Simulation summary

DFT (r2SCAN) gives YNi₃Ga₂ (P6/mmm) an E_form of -0.55 eV atom⁻¹.
DFT (r2SCAN) predicts that thulium monosulfide (TmS) (Fm3̄m) has an average net Bader charge per Tm atom of 1.68 e and an average net Bader charge per S atom of -1.68 e.